Simulation summary

Q: What does SOGGA11 give for Sr$_{2}$CuAsO in P2$_{1}$/m?
A: The volume is 22.9 Å³ per atom.